Simulation summary

(110)-oriented Ti₅WRu₄ surface (space group P4/mmm), film thickness 8.6 Å by r2SCAN meta-GGA → E_vac − E_F 4.63 eV
YGaAl₆N₈ (space group P-42m), neutral Cu in an interstitial position (Cuᵢ), 32-atom supercell, referenced to the pure elements by DFT-LDA (remark: doubtful: it includes the strain energy of another functional's geometry) → defect formation energy 5.20 eV
MnPd2Sn (space group Fm-3m) by DFT (PBEsol) → net spin moment 1.03 μB per atom [measured: saturation moment per atom 1.05 μB (ground state)]
(001)-oriented Pd₃PtGe₂ surface (space group C2/c), film thickness 5.7 Å by DFT (PBEsol) (remark: doubtful: this method may have relaxed the cell to another structure than the given one) → density of states within about 0.2 eV of the Fermi energy 0.557 states/eV per atom
AgNiO₂ (silver nickelate) (space group C2/m), (100) facet, film thickness 15.6 Å by DFT (PBEsol) (remark: doubtful) → surface formation energy 0.33 J/m²
Hf₂Se₃Te (space group P3m1), neutral Te on the Se site (Te_{Se}) (site 6 of 6), 36-atom supercell, referenced to the pure elements by r2SCAN meta-GGA (remark: doubtful: it includes the strain energy of another functional's geometry) → defect formation energy 0.98 eV
WPd₂Ag (space group P4/mmm) by r2SCAN meta-GGA → unit-cell edge length a 2.795 angstrom, c-axis length 7.952 angstrom, density 13.49 g/cm3, average nearest-neighbor distance ⟨d_NN⟩ 2.745 angstrom, separation of the closest pair of atoms 2.729 angstrom
(010)-oriented MgHg₄Te₅ surface (space group R3m), film thickness 4.6 Å by HISS → computed E_g 2.43 eV
MgCd₂HgSe₄ (space group I-42m), Ga substitutional on Mg (Ga_{Mg}), 20% Ga-doped by HSE06 hybrid DFT → computed widest gap in the density of states around E_F 1.337 eV, computed energy gap between occupied and unoccupied states 0.000 eV
Cu2ZnSnS4 (space group I-42m), Ru substituting for Sn, 1 in 4 by r2SCAN meta-GGA → substitutional energy 1.14 eV
Ga2Ge2O7 (space group P21/c), In substituting for Ge, 1 in 8 by r2SCAN meta-GGA → net spin magnetization integrated over the cell 1 μ_B, maximum site-projected spin moment 0.671 μ_B
W₃SnS₄Se₄ (space group Pm), As substitutional on S (As_{S}) (site 1 of 4), 1 of 8 replaced by DFT-LDA → density of states within about 0.4 eV of the Fermi energy 0.365 states/eV per atom